{"compound": "β-gallia", "system": "niobium atom occupying a gallium lattice site (Nb_{Ga}), Ga site, CN = 6 (O), d_avg = 2.00 Å, M = 0 μB (q = +2), 1 μB (q = +1)", "method": "r2SCAN meta-GGA", "remark": "the host also self-traps holes; from an extrapolated curve; such barriers missed their lab check, and real ones can be far lower", "Marcus activation energy for hole capture by the defect in charge state +1 [eV]": 0.50}
{"compound": "4H-silicon carbide", "space_group": "P6₃mc", "system": "carbon–fluorine defect pair (C_{Si}–F_{C}), on a hexagonal Si lattice site and a quasi-cubic C lattice site, total spin moment 1 μB in the +2 charge state and 0 μB in the +1 charge state", "method": "HISS", "remark": "may be a broken-symmetry spin state; one vibration describes it poorly; such barriers missed their lab check, and real ones can be far lower", "Marcus activation energy for hole capture by the defect in charge state +1 [eV]": 0.88}